Calculated properties

Within HSE06 on r2SCAN geometries, an In atom (bonded to 5 O; to 6 O without the defect; 2.69 Å from the defect) at interstitial H (charge -1; as H on metal; nearest metals In at 1.7 Å, In at 2.7 Å, In at 2.9 Å, In at 3.3 Å and In at 3.4 Å) in amorphous InGaO_x (In/Ga = 2/1) (remark: such values missed their lab check, which had only other elements; a learned potential made the glass; usually not the lowest form at this charge; includes a lasting rearrangement of the glass) is found to have a quadrupole coupling C_Q of ¹¹⁵In of -206 MHz. Within HSE06 on r2SCAN geometries, an In atom (bonded to 5 O; 3.63 Å from the defect) at interstitial H (charge -1; as H on metal; nearest metals In at 1.9 Å, In at 1.9 Å, In at 3.1 Å, In at 3.3 Å and Zn at 3.4 Å) in amorphous InZnO_x (In/Zn = 5/1) (remark: such values missed their lab check, which had only other elements; a learned potential made the glass; usually not the lowest form at this charge) is found to have a quadrupole coupling C_Q of ¹¹⁵In of 227 MHz.